Computed values

formula	symmetry	case	method	remark	result
gaseous GeMe(OMe)	-	name: methoxo(methyl)germanium	binary-encounter-Bethe (BEB) theory on Hartree-Fock orbitals with an ωB97M-V threshold	this method missed its lab check	σ<sub>max</sub> (total electron-impact ionization) 10.8 Å²
cobalt adatom on aluminum (110)	-	-	r²SCAN+rVV10	this method missed its lab check on barriers; the adatom is metastable, as it's lower once it enters or rearranges the surface	E<sub>a</sub> for hopping along the fast-diffusion direction 0.708 eV; surface migration energy by the hopping mechanism, second easiest direction 1.735 eV; activation barrier for atomic exchange between the adatom and the surface layer 0.471 eV
Ga<sub>2</sub>O<sub>3</sub> in the amorphous state	-	Ga atom (bonded to 4 O; 3.07 Å from the defect) at an O vacancy (charge 0; the missing O was bonded to 3 Ga; nearest metals Ga at 1.7 Å, Ga at 1.7 Å, Ga at 2.1 Å, Ga at 3.1 Å and Ga at 3.2 Å)	LAK on r²SCAN geometries	such values missed their lab check; a learned potential made the glass; the sign means little, as η is near 1	C_Q(⁷¹Ga) 20.9 MHz
amorphous oxide with a metal composition of In:Ga:Zn = 2:1:2	-	O atom (bonded to 3 Ga; to 1 In and 2 Ga without the defect; 3.75 Å from the defect) at interstitial H (charge -1; as a hydroxyl; nearest metals Ga at 2.3 Å, Zn at 2.4 Å, In at 2.9 Å, Zn at 3.1 Å and In at 3.3 Å)	HSE06 on r²SCAN geometries	such values missed their lab check; a learned potential made the glass; the structure isn't a minimum in HSE06; metals trap two of the electrons, and in HSE06 such forms are almost never as stable as charge +1; includes a lasting rearrangement of the glass	¹⁷O QCC (C_Q) 6.49 MHz
mixed Cl/F-terminated Ge(100)-(2×1), made from the one-Cl-per-dimer-atom surface by replacing 1.6 Cl per nm² with F	-	simulation cell with a 1.28 nm² cross-section parallel to the surface	r²SCAN+rVV10	this method missed its lab check on level shifts	energy of the highest occupied electronic state in the slab's upper half, with the vacuum level at zero -6.55 eV; conduction band edge of the slab's upper half on the absolute (vacuum) scale -5.21 eV
fluorinated monoclinic HfO2(-111), with 18.3 F per nm²	-	O atom (bonded to O, and to Hf of the surface) of intact adsorbed O3, coverage 0.76 per nm²	r²SCAN+rVV10	the surface is metastable, as it has a lower form	O–O bond length 1.27 angstrom; O–Hf bond length to the surface 2.60 angstrom; height z (z = 0 at the top heavy atom of the adsorbate-free surface) 0.3 angstrom
reaction SiH3CH3* → CH3* + SiH3* on Si-terminated tetragonal MoSi2(112) precovered with 3.6 (Cp) per nm²	-	1.65 nm² of surface per periodic cell	r²SCAN+rVV10//rev-vdW-DF2	not checked against measurements; the layer rearranges into a higher form than its reference, and a lower one may exist; the search may have missed a lower arrangement of the layer	ΔE<sub>rxn</sub> (species adsorbed separately) -0.22 eV
reaction IrO(MeCp)* → Ir(MeCp)* + O* on Ir(100)	-	-	optB88-vdW//rev-vdW-DF2	the same calculation in rev-vdW-DF2 missed its lab check; an adsorbate's ring lies on the surface, and has nearly left its metal	intrinsic activation energy of the surface step, from the adsorbed reactant 0.60 eV
CH<sub>3</sub>I* → CH<sub>3</sub>* + I* step on a η2-CuAl(001) slab with Al/Cu termination, Miller indices referred to axes b < c < a	-	-	harmonic transition-state theory on rev-vdW-DF2	this method missed its lab check on barriers	log10(k<sub>1</sub>/s⁻¹), forward step, T = 200 °C 7.7; log10(k<sub>1</sub>/s⁻¹), forward step, T = 300 °C 8.5; log10(k<sub>1</sub>/s⁻¹), forward step, T = 400 °C 9.0; log10 of the backward rate constant in site⁻¹ s⁻¹ at 300 °C and unit coverages -8.7; log10 of the reaction probability per gas-surface collision at 300 °C -1.4
borophosphosilicate glass with three B and two P to 14 Si (modelled as Si28B6P4O75)	-	reaction P=O + H2 → P(H)-OH of one molecule with one P=O bond, at one 1.46 Å bond picked for a low transition state, with the attacked P bonded to O at 1.46, O at 1.55, O at 1.57 and O at 1.57 Å, and the double bond's O to 1 P	PBE0-D3(BJ) on r²SCAN+rVV10 geometries	the same calculation in r2SCAN+rVV10 missed its lab check on reaction energies; the glass is a bond-switching model	net reaction energy E<sub>rxn</sub> (reference: molecule in vacuum and empty glass matrix, negative values favorable) 0.99 eV
amorphous oxide of In and Zn in the atomic ratio 2:1	-	In atom (with a share of the trapped electrons; neighbours O at 2.04, 2.19 and 2.51 Å; nearest metal In at 2.88 Å; 2.97 Å from the defect) at an O vacancy holding one H (charge -1; as H on metal; the missing O was bonded to 3 In; nearest metals In at 1.8 Å, In at 2.0 Å, In at 3.0 Å, In at 3.5 Å and Zn at 3.5 Å)	LAK on r²SCAN geometries	such values missed their lab check, which had only other elements; a learned potential made the glass; it may ionize in a larger cell; metals trap two of the electrons, and in HSE06 such forms are almost never as stable as charge +1; includes a lasting rearrangement of the glass	C_Q (e²qQ/h) of ¹¹⁵In -507 MHz; asymmetry parameter η of the electric field gradient tensor 0.79
WC (tungsten monocarbide)	P-6m2	WC prototype, tensile loading in the [0001] direction at fixed hydrostatic pressure P = 4 GPa, other stresses relaxed, stress and strain referenced to equilibrium at P	RPBE	past the first instability in r2SCAN	true tensile stress at 15% strain 87.8 GPa; true tensile stress at 17.5% strain 95.0 GPa; true tensile stress at 20% strain 99.8 GPa; true tensile stress at 22.5% strain 102.6 GPa; true tensile stress at 25% strain 104.0 GPa; true tensile stress at 27.5% strain 104.6 GPa